Calculated properties

formula	system	theory	remark	result
silicon on the hafnium site near the interface of a-HfO2 on a-SiO2	within a-HfO2, 0.3 Å beyond interface 2, first shell of 7 O	r2SCAN	one site in one model; the glass itself may hold the carrier; not converged with the cell's size; the same calculation in HSE06 missed its lab check	transition level above valence band of amorphous HfO2 (0/-2) 4.16 eV
V_O defect in the interface region of a-HfO2 on a-Al2O3	within a-HfO2, 4.1 Å beyond interface 1, first shell of 3 Hf	HISS	one site in one model; not converged with the cell's size; a lower structure may be missing; the same calculation in HSE06 missed its lab check	transition level above valence band of amorphous HfO2 (+2/+1) 3.89 eV